| Formula | Case | Theory | Remark | Log10 of the reaction probability per collision from the gas (300 °C, if the layer doesn't block it) |
|---|---|---|---|---|
| reaction (CH3)2NNH2* → N(CH3)2* + NH2* on Ru(0001) precovered with 1.3 PhEt per nm² | 1.59 nm² cell, PhEt: ethylbenzene | harmonic transition-state theory on r2SCAN+rVV10//rev-vdW-DF2 | the same calculation in rev-vdW-DF2 missed its lab check on clean surfaces' barriers; any barrier to entering the layer is left out; may be too fast, as any rise to the separated fragments isn't counted | 0.0 |